Computed values

hexagonal MoS2Te2W [P-6m2]
functional: rVV10
E_form: -0.4 eV/atom

HfPtSi2 [Pmma]
functional: DFT (PBE)
E_form: -0.6 eV/atom

EuTl3Si7 [R-3c]
functional: PBE+U
E_form: 0.4 eV/atom

rhombohedral HgMgSeTe [R3m]
functional: DFT (PBE)
E_form: -0.6 eV/atom

tetragonal Mg2Mn2N [P4/mmm]
functional: DFT-LDA
remark: doubtful: it includes the strain energy of another functional's geometry
E_form: 0.0 eV/atom

cubic GePb7 [P-43m]
functional: DFT (PBEsol)
E_form: 0.3 eV/atom

monoclinic Ba2Bi2O5 [P21/c]
functional: SevenNet-l3i5 (machine-learned potential)
E_form: -1.9 eV/atom

orthorhombic As10Ba3Hf3Mg2 [Amm2]
functional: r²SCAN+rVV10
remark: doubtful: it includes the strain energy of another functional's geometry
E_form: -0.7 eV/atom

zinc-blende SeZn [F-43m]
functional: rSCAN
remark: doubtful: it includes the strain energy of another functional's geometry
E_form: -0.8 eV/atom
lab value: formation enthalpy -163.18 kJ/mol

monoclinic GdO6Sc3 [Cm]
functional: DFT (PBE)
E_form: -3.4 eV/atom

trigonal MoSe2Te2W [P3m1]
functional: vdW-DF2
remark: doubtful: it includes the strain energy of another functional's geometry
E_form: -0.1 eV/atom

chalcopyrite As2CdSi [I-42d]
functional: PBE+D3(BJ)
E_form: -0.1 eV/atom
lab value: formation enthalpy -74.5 kJ/mol

tetragonal K2Mn5Sn3 [I4/mmm]
functional: DFT (PBE)
E_form: 0.1 eV/atom

cubic PbZrO3 [Pm-3m], started as Pmmm
functional: r2SCAN meta-GGA
E_form: -2.7 eV/atom

tetragonal BaO6PbTi2 [P4/mmm]
functional: DFT (PBE)
E_form: -2.7 eV/atom

rhombohedral CSiSn2 [R3m]
functional: SevenNet-0 (machine-learned potential)
E_form: 0.6 eV/atom

rhombohedral C3GeRu4 [R3m]
functional: DFT (PBE)
E_form: 0.5 eV/atom

rock-salt VN [Fm-3m]
functional: SevenNet-0 (machine-learned potential)
E_form: -1.0 eV/atom
lab value: formation enthalpy -52 kcal/mol, or -1.13 eV/atom (298 K)

trigonal CNTiW [P3]
functional: DFT (PBE)
E_form: -0.6 eV/atom

hexagonal Mg3Si [P63/m]
functional: DFT (PBEsol)
E_form: 0.0 eV/atom

trigonal HfS4V [P-3m1]
functional: r²SCAN+rVV10
remark: doubtful: it includes the strain energy of another functional's geometry
E_form: -1.4 eV/atom

Re3SnS4Se4 [Pmm2]
functional: PBE+D3(BJ)
E_form: -0.3 eV/atom

ZrTi3O8 [Cm]
functional: DFT (PBE)
E_form: -3.1 eV/atom

triclinic GeInO7SiY [P1]
functional: MACE-MPA-0 (machine-learned potential)
E_form: -2.6 eV/atom